DFT results

BaFGaO2 in P4/mmm
functional: SevenNet-l3i5 (machine-learned potential)
elastic constant C44: 72.58 GPa
Poisson's ratio (Hill average): 0.249
longitudinal speed of sound in a polycrystal: 5.829 km/s
transverse speed of sound in a polycrystal: 3.370 km/s
elastic Debye temperature: 467.9 K

ordered Hg0.5Zn0.5Se0.5Te0.5 in R3m
functional: PBE
remark: doubtful
elastic constant C44: 15.19 GPa
Poisson's ratio (Hill average): 0.342
longitudinal speed of sound in a polycrystal: 3.056 km/s
transverse speed of sound in a polycrystal: 1.498 km/s
elastic Debye temperature: 161.3 K

Cd2HgSSe2 in P3m1
functional: r²SCAN
elastic constant C44: 13.08 GPa
highest zone-centre vibration of the computed cell: 284.7 cm⁻¹
Poisson's ratio (Hill average): 0.371
longitudinal speed of sound in a polycrystal: 3.477 km/s
transverse speed of sound in a polycrystal: 1.574 km/s
elastic Debye temperature: 174.2 K

ThSiO4 in I41/amd
functional: r²SCAN
elastic constant C44: 63.90 GPa
Poisson's ratio (Hill average): 0.347
longitudinal speed of sound in a polycrystal: 6.226 km/s
transverse speed of sound in a polycrystal: 3.014 km/s
elastic Debye temperature: 423.7 K

ordered Sn0.25Si0.75 in P3m1
functional: GFN1-xTB (tight binding)
elastic constant C44: 22.23 GPa
Poisson's ratio (Hill average): 0.320
longitudinal speed of sound in a polycrystal: 5.715 km/s
transverse speed of sound in a polycrystal: 2.943 km/s
elastic Debye temperature: 339.6 K

Cd3Pr in Fm-3m
functional: PBE
remark: not the ground state
elastic constant C44: 24.53 GPa
largest spin moment on one atom: 2.118 μB
Poisson's ratio (Hill average): 0.352
longitudinal speed of sound in a polycrystal: 2.892 km/s
transverse speed of sound in a polycrystal: 1.382 km/s
elastic Debye temperature: 158.4 K

ScBi2FeO6 in R3
functional: r²SCAN
remark: not the ground state
elastic constant C44: 34.32 GPa
largest spin moment on one atom: 3.869 μB
Poisson's ratio (Hill average): 0.323
longitudinal speed of sound in a polycrystal: 4.374 km/s
transverse speed of sound in a polycrystal: 2.235 km/s
elastic Debye temperature: 315.7 K

ordered In0.6Ga0.4P0.8As0.2 in R3m
functional: SevenNet-l3i5 (machine-learned potential)
elastic constant C44: 32.76 GPa
Poisson's ratio (Hill average): 0.254
Vickers hardness (empirical estimate): 5.346 GPa
longitudinal speed of sound in a polycrystal: 4.848 km/s
transverse speed of sound in a polycrystal: 2.784 km/s
elastic Debye temperature: 315.6 K

Hf5Co4Ni in P4/mmm
functional: PET-OMat-S (machine-learned potential)
elastic constant C44: 51.61 GPa
Poisson's ratio (Hill average): 0.338

Ta2NbN3 in P3
functional: PET-MAD-S 1.6 (machine-learned potential)
elastic constant C44: 185.1 GPa
Poisson's ratio (Hill average): 0.238

In4Al4P4Sb3As in R3m
functional: PET-MAD-S 1.6 (machine-learned potential)
elastic constant C44: 24.75 GPa
highest zone-centre vibration of the computed cell: 414.7 cm⁻¹
energy of mixing from InAlPAs and InAlPSb in the R3m structure: 6.420 meV/atom

PtCdPb in F-43m
functional: PBEsol
elastic constant C44: 21.14 GPa
Poisson's ratio (Hill average): 0.385
longitudinal speed of sound in a polycrystal: 3.067 km/s
transverse speed of sound in a polycrystal: 1.326 km/s
elastic Debye temperature: 156.9 K

Ag5CuSn6 in R-3
functional: PET-OMAD-S (machine-learned potential)
elastic constant C44: 26.66 GPa
highest zone-centre vibration of the computed cell: 196.9 cm⁻¹
Poisson's ratio (Hill average): 0.399

defect chalcopyrite cadmium indium selenide in I-4
functional: PBE
elastic constant C44: 19.62 GPa

Al3O6Sc in R3
functional: PBEsol
elastic constant C44: 116.6 GPa
highest zone-centre vibration of the computed cell: 707.8 cm⁻¹
Poisson's ratio (Hill average): 0.268
longitudinal speed of sound in a polycrystal: 9.730 km/s
transverse speed of sound in a polycrystal: 5.476 km/s
elastic Debye temperature: 864.7 K

MgGeN2 in P3m1
functional: PET-OMat-S (machine-learned potential)
elastic constant C44: 56.90 GPa